formula; system; theory; remark; result
amorphous indium gallium zinc oxide with an atomic ratio of In:Ga:Zn = 2:2:1; Zn atom (bonded to 4 O at 1.91 to 2.08 Å) (the highest in coupling of 3 such), pristine structure from quench run 1; r2SCAN with semicore states; "such values missed their lab check; a learned potential made the glass"; ⁶⁷Zn NQCC (C_Q) 27.1 MHz
amorphous SiO2 with a methylated surface, used as a model of SiOCH, having 2.8 Si-CH3 and 1.4 OH per square nanometer; "reaction tBuCOOH → O2CtBu* + H* (by O-H scission, opening one of the surface's Si-O bonds; tBuCOOH = pivalic acid), in-plane cell area 1.45 nm²"; optB88-vdW//r2SCAN+rVV10; "r2SCAN+rVV10 missed its lab check on barriers; one patch of a glass that a learned potential made; the slab may have a lower form"; "activation energy from the adsorbed state 1.09 eV; ETS − E(separated reactants) 0.04 eV"
MgO with a hydroxylated (111) face carrying bridging OH at an areal density of 13.1 nm⁻²; "surface O atom (bonded to 3 Mg, and to Mg of the adsorbate; 0.1 Å above the adsorbate-free surface's top heavy atom; one of 2 alike) beside the adsorbed product of the step O-H* + O-Mg(C5H5)* → (O)2Mg* + CpH (earlier: MgCp2 binds at O-H and loses Cp as CpH), adsorbed at a surface density of 1.09 × 10¹⁴ per cm²"; PBEsol ΔSCF on r2SCAN+rVV10 geometries; "its lab check passed, but had no case like this; the product may have lower forms"; "oxygen 1s ionisation energy referred to the adsorbate-free surface's vacuum level after calibration against a single measured line 531.81 eV; oxygen 1s core-electron binding energy shift (ΔCEBE) from the same level in the substrate -0.56 eV"
gaseous MgI(OH)⁺; doublet, cation of: hydroxoiodomagnesium; ωB97X-D3(BJ); -; "ZPE 0.356 eV; lowest harmonic vibrational frequency 57 1/cm; ω_max (harmonic) 4052 1/cm"
the gas-phase reaction AlH2(OiPr) → AlH2 + OiPr; -; a collision-limit estimate on r2SCAN-D4//PBE0-D3(BJ); not checked against measurements; "log10(k∞,max/s⁻¹) at 200 °C -32.4; log10(k∞,max/s⁻¹) at 300 °C -23.5; log10(k∞,max/s⁻¹) at 400 °C -17.2"
gas-phase dissociative ionization e⁻ + ZrF(NMe2) → Zr(NMe2)⁺ (rearranged) + F + 2 e⁻; -; PBE0-D3(BJ)//ωB97X-D3(BJ); "not checked against measurements; a ground state's spin is unsure"; thermochemical reaction threshold ΔE(0 K) 12.26 eV
a-Al2O3 (7.2 OH/nm²); "surface Al atom (bonded to 5 O, and to O of the adsorbate; 2.0 Å below the adsorbate-free surface's top heavy atom) beside intact adsorbed hexafluoroacetylacetone (enol), adsorbed at a surface density of 0.90 × 10¹⁴ per cm²"; r2SCAN+rVV10; "one small patch, and a learned potential made the glass; the surface is metastable, as it has a lower form"; "minimum Al–O bond length 1.84 Å; maximum Al–O bond length 2.09 Å; Al–O bond length to the adsorbate 1.91 Å"
a-InGaZnO4 obtained at a quenching rate of 3 K ps⁻¹; "O atom (bonded to 1 In, 1 Ga and 2 Zn; 2.93 Å from the defect) at interstitial H (charge +1; as a hydroxyl; nearest metals Zn at 2.4 Å, Zn at 2.5 Å, In at 2.6 Å, In at 2.8 Å and Ga at 3.3 Å)"; HSE06 on r2SCAN geometries; "such values missed their lab check; a learned potential made the glass"; ¹⁷O quadrupole coupling constant (C_Q) -1.74 MHz